First-principles data

According to HSE06, AgAuGa2Te4 (space group I-4) has a calculated energy gap of 0.68 eV.